surface reaction *HCl → *Cl + *H on the Ru(0001) surface already carrying 6.9 chlorine atoms per nm², simulation cell of 1.02 nm² in the surface plane
functional: rev-vdW-DF2
remark: the saddle is mainly another motion than the bond's breaking
breaking Cl-H bond distance at the TS: 1.37 Å
transition-state imaginary-mode wavenumber with immobile slab atoms, sign dropped: 308 cm^-1
net QTAIM charge on the adsorbate in the transition state: -0.02 e
E_ZPE(TS) − E_ZPE(IS): -0.07 eV

amorphous InGaZnO_x (In/Ga/Zn molar ratio 2/1/2), O atom (bonded to 2 In, 1 Ga and 1 Zn; 2.69 Å from the defect) at an O vacancy (charge +2; the missing O was bonded to 2 In, 1 Ga and 1 Zn; nearest metals Zn at 2.0 Å, Ga at 2.5 Å, In at 2.6 Å, In at 2.7 Å and Ga at 2.8 Å)
functional: r²SCAN
remark: such values missed their lab check; a learned potential made the glass
¹⁷O C_Q: -2.97 MHz
electric field gradient asymmetry parameter: 0.65

monolayer SnSSe on monolayer PtSe2, S-Sn-Se from the bottom, in AbC AbC stacking, stacking listed bottom to top, anions in uppercase, layers strained to a common in-plane lattice constant
functional: HSE06 on r²SCAN+rVV10 geometries
remark: not checked against measurements
theoretical energy gap: 0.93 eV

clean rutile TiO2(110) slab, ordered monolayer of the amine C18H39N (R-NH2 → RNH2*, R = octadecyl), 5.23 molecules/nm², 2 per cell
functional: rev-vdW-DF2
remark: this kind of calculation missed its lab check; sensitive to the slab's thickness; such changes were mostly too negative; not every molecule is bonded to the surface
coating-induced work function change Δφ from the vacuum level shift under flat-band conditions: -1.66 eV

monoclinic hafnium oxide, Si_Hf–Li_i pair, charge 0, spin 1/2, about C1 symmetry, nucleus: O with 1 Si at 1.64 Å and 2 Hf at 2.10 to 2.18 Å, 1.64 Å from the atom with the most spin
functional: HSE06
remark: this charge is never the stable one
net p-electron spin within the atom's projector augmented-wave sphere: 0.042 electrons

acetic acid adsorbed on GaN(0001), with H on three in four of the top Ga atoms, coverage 0.95 per nm², reacted: C2H5O2 (with H from the surface, on Ga)
functional: ωB97M-V//r²SCAN+rVV10
remark: not checked against measurements; the slab has an unscreened polarization field; other products may be lower
reactive adsorption energy from the gas (negative if exothermic): -1.97 eV

bilayer of ZrSSe (Se-Zr-S from the bottom) on ZrSSe (S-Zr-Se from the bottom) midway between AbC AbC and AbC BcA stacking, site letters run upward through the stack, cations lowercase and anions uppercase
functional: LDA
remark: not checked against measurements
total energy referenced to the AbC AbC stacking order: 45.05 meV per unit cell
interlayer distance between facing atomic planes: 3.016 Å

gaseous Ni(acac)I, acac: acetylacetonate
functional: ωB97M-V//ωB97X-D3(BJ)
remark: the singlet is spin-contaminated, so the true gap may be twice this
singlet–triplet splitting E(S) − E(T): 40.9 kJ mol⁻¹

3C-silicon carbide (F-43m, No. 216), Zn_Si, 3C polytype, charge -1, spin 1/2, about C3v symmetry, nucleus: Si with 4 C at 1.86 to 1.90 Å, 1.86 Å from the atom with the most spin, mean of 3 alike
functional: r²SCAN on HSE06 geometries
spin density integrated over the atom's Voronoi cell: 0.003 electrons

a-InGaZnO4 terminated by OH at an areal density of 6.9 nm⁻², band of the Si-H stretch of SiH2 bonded to two O (the lower in wavenumber of 2 such; one mode per cell) at the reacting site after the step O-H* + O-SiH2(NHtBu)* → (O)2SiH2* + tBuNH2 (earlier: SiH2(NHtBu)2 binds at O-H and loses NHtBu as tBuNH2), lateral cell size 1.2 nm²
functional: r²SCAN+rVV10
remark: one small patch, and a learned potential made the glass; the product may have lower forms
mean length of the bonds involved in the stretch: 1.499 Å
Cartesian harmonic force constant k coupling the two atoms along their bond: 14.5 eV/Å²

rhombohedral Bi2Te3 (R-3m), Nb on Bi's site
functional: r²SCAN+rVV10
Bader charge of the Nb atom in charge state +2: 1.46 e
Bader charge of the Nb atom in charge state +1: 1.38 e
Bader charge of the Nb atom in charge state 0: 1.25 e
Bader charge of the Nb atom in charge state -1: 1.08 e

diamond cubic silicon, Bi_Si–Te_Si pair, charge +1, atom: Te with 6 Si at 2.55 to 3.18 Å and 1 Bi at 3.23 Å, part of the defect
functional: r²SCAN ΔSCF
remark: such values missed their lab check, which had only other elements; one k-point can split like atoms by about 0.3 eV
Te 3d binding energy minus that of tellurium substituting for silicon in charge state +2: -1.29 eV
Te 3d initial-state CLS vs. Te_Si (q = +2): -1.22 eV
final-state contribution to the Te 3d core-level shift relative to Te on the Si site in charge state +2: -0.07 eV

zircon-type hafnium silicate, Pd_Hf
functional: r²SCAN
remark: this charge state isn't settled
r_min(Pd–O), charge state q = -2: 2.18 Å
off-center displacement of Pd (charge state -2): 0.01 Å
r_min(Pd–O), charge state q = -3: 2.22 Å
off-center displacement of Pd (charge state -3): 0.02 Å
r_min(Pd–O), charge state q = -4: 2.21 Å
off-center displacement of Pd (charge state -4): 0.58 Å

Mo3Si (trimolybdenum silicide) (Pm-3n, No. 223), Ni_Mo, chemical potentials bounded by the elemental phases or spontaneous vacancy formation, competing compounds not considered
functional: r²SCAN
remark: not checked against measurements
solution energy of Ni under Mo-rich conditions, relative to bulk Ni: 1.34 eV
solution energy of Ni under Si-rich conditions, relative to bulk Ni: 0.90 eV

amorphous Ga2O3, O atom (bonded to 3 Ga; 3.18 Å from the defect) at an O vacancy with one H 2.9 Å away (charge -1; as H on metal; the missing O was bonded to 3 Ga; the metals nearest to the vacant site are Ga at 1.3 Å, Ga at 1.6 Å, Ga at 2.6 Å, Ga at 3.5 Å and Ga at 3.5 Å)
functional: HSE06 on r²SCAN geometries
remark: such values missed their lab check; a learned potential made the glass; metals trap two of the electrons; the sign means little, as η is near 1
¹⁷O C_Q: 5.26 MHz

O3 adsorbed on Pt(111)-(2×2)-O with 0.25 ML O in fcc hollows, molecular adsorbate, areal density 0.94 nm⁻²
functional: rev-vdW-DF2
remark: not checked against measurements; at best metastable, as a reacted form is lower in r2SCAN+rVV10; a bond of the surface opens
E_ads (negative for stable adsorption): -1.36 eV

α-cristobalite SiO2(101) with 4.9 single silanols per nm², band of the Si-O stretch of OH bonded to Si (mixed with the bend of OH bonded to Hf and Si; bend of OH bonded to Si; the higher in wavenumber of 2 such; one mode per cell) at the reacting site after the step Hf-O-H* + SiH3(NiPr2) → Hf-O-SiH3* + HNiPr2 (earlier: HfCl4 binds at O-H and loses Cl as HCl, then H2O replaces the grafted group's Cl with OH, releasing HCl (three times)), 1.6 nm² cell
functional: rev-vdW-DF2
remark: not checked against measurements; the product may have lower forms
infrared intensity I⊥ (per cell, field perpendicular to the surface plane): 5.2 km/mol

rock-salt magnesium oxide, Pt_Mg, charge 0, spin 1, about Oh symmetry, nucleus: Mg with 6 O at 2.02 to 2.11 Å, 4.25 Å from the atom with the most spin, mean of 6 alike
functional: HSE06
remark: the isotropic part lacks core polarization
²⁵Mg A-tensor eigenvalue closest to zero: -2.03 MHz
intermediate-magnitude principal value of the ²⁵Mg hyperfine tensor: -2.03 MHz
largest-magnitude principal value of the ²⁵Mg hyperfine tensor: -2.80 MHz

wurtzite aluminum nitride (P63mc, No. 186), Ca_Al–Zr_Al pair, charge -1, spin 1/2, about Cs symmetry, nucleus: N with 4 Al at 1.92 to 1.95 Å and 1 Zr at 2.73 Å, 2.73 Å from the atom with the most spin
functional: DD-PBE0 on HSE06 geometries
¹⁴N nuclear quadrupole coupling constant: 0.59 MHz
spin density integrated over the atom's Voronoi cell: 0.028 electrons

zinc-blende GaAs (F-43m), Ga on As's site next to a vacancy of As, net spin 1 μB at charge -2 and 0 μB at charge -3, in a metastable form at charge -2
functional: DD-r²SCAN
remark: one charge is never the lowest (negative U); the same atoms are lower as another defect
trap level Et − Ev (3−/2−): 0.97 eV
trap depth Ec − Et (3−/2−): 0.38 eV

clean Ta(110), C atom (bonded to H and 2 C, and to 2 Ta of the surface; C-C 1.50 Å, C-surface Ta 2.37 to 2.45 Å) of intact adsorbed pyridine, adsorbed at a surface density of 0.81 × 10¹⁴ per cm²
functional: r²SCAN on r²SCAN+rVV10 geometries
C Bader charge (ground state): -0.37 e
final-state Bader charge of C, including the core-hole charge: -1.20 e
increase in the adsorbate's Bader electron population with the core hole (an overestimate of the charge transfer): 0.77

reactant complex of the gas-phase ligand exchange Hf(N(CH3)2)4 + AlH(CH3)2 → HfH(N(CH3)2)3 + Al(N(CH3)2)(CH3)2, spin multiplicity 1
functional: r²SCAN-D4//ωB97X-D3(BJ)
remark: not checked against measurements
H(298 K) − ΣH(free reactants, 298 K): -119.7 kJ mol⁻¹

clean W(110), surface W atom (bonded to H and 10 W, and to Si of the adsorbate; level with the adsorbate-free surface's top heavy atom; one of 4 alike) beside intact adsorbed Si2H6, adsorbed at a surface density of 0.88 × 10¹⁴ per cm²
functional: r²SCAN+rVV10
remark: partly dissociated, with a bond stretched by over 18%; at best metastable, as a reacted form is lower
length of the W–H bond: 1.84 Å
smallest bond length d(W–W): 2.71 Å
largest bonded W–W distance: 3.22 Å
length of the W-Si bond to the adsorbed species: 2.58 Å

an adatom of Ni on free-standing monolayer PdS2 (pentagonal)
functional: rev-vdW-DF2
remark: such values missed their lab check
trap level Et − Ev (1−/0): 1.09 eV
trap depth Ec − Et (1−/0): 0.21 eV
Fermi-level position of the 0/-1 charge-state transition, with the vacuum level as zero: -4.69 eV